DFT results

Compound, Symmetry, Method, Result
PdNiRb2F6, P4/mmm, r²SCAN linear response, magnon band width W_mag (linear-response method) 335 meV; Curie-Weiss temperature from linear response -626 K; linear-response magnon speed 68.7 km/s; linear-response MFA antiferromagnetic transition temperature T_N 856 K
CoLiF4, P2_1/c, r²SCAN linear response, magnon band width W_mag (linear-response method) 38 meV
VCaHO2, P4/mmm, r²SCAN linear response, magnon band width W_mag (linear-response method) 261 meV; Curie-Weiss temperature from linear response -765 K; linear-response magnon speed 101.7 km/s; linear-response MFA antiferromagnetic transition temperature T_N 818 K
NiKF2, P4/mmm, r²SCAN linear response, magnon band width W_mag (linear-response method) 90 meV; Curie-Weiss temperature from linear response -166 K; linear-response magnon speed 31.9 km/s
K2Ca3Cu2O10C2, Cmce, r²SCAN linear response, magnon band width W_mag (linear-response method) 556 meV; Curie-Weiss temperature from linear response -322 K; linear-response magnon speed 158.8 km/s
NaFeAs, P4/nmm, r²SCAN linear response, magnon band width W_mag (linear-response method) 283 meV; Curie-Weiss temperature from linear response -695 K; linear-response magnon speed 83.9 km/s
orthorhombic Fe2CuS3, -, r²SCAN linear response, magnon band width W_mag (linear-response method) 234 meV; Curie-Weiss temperature from linear response -766 K; linear-response magnon speed 59.6 km/s
Ni3Se2S, Cmcm, r²SCAN linear response, magnon band width W_mag (linear-response method) 321 meV; Curie-Weiss temperature from linear response -546 K; linear-response magnon speed 108.6 km/s
Fe2CuLiTe4, I-42m, r²SCAN linear response, magnon band width W_mag (linear-response method) 128 meV; Curie-Weiss temperature from linear response -922 K; linear-response magnon speed 61.5 km/s
PdFeAgF6, Pmma, r²SCAN linear response, magnon band width W_mag (linear-response method) 336 meV; Curie-Weiss temperature from linear response -521 K; linear-response magnon speed 39.3 km/s
NiSr2H2O2, I4/mmm, r²SCAN linear response, magnon band width W_mag (linear-response method) 552 meV; Curie-Weiss temperature from linear response -1032 K; linear-response magnon speed 209.6 km/s
Fe2RbTe3, Cmcm, r²SCAN linear response, magnon band width W_mag (linear-response method) 261 meV; Curie-Weiss temperature from linear response -930 K; linear-response magnon speed 76.8 km/s